* W3Te4S2 (P1, triclinic): HSE06 (remark: doubtful: it includes the strain energy of another functional's geometry) energy of mixing from WS2 and WTe2 in the R3m structure 15.05 meV/atom
* W3Te5S (Cm, monoclinic): HSE06 (remark: doubtful: it includes the strain energy of another functional's geometry) energy of mixing from WS2 and WTe2 in the R3m structure 14.65 meV/atom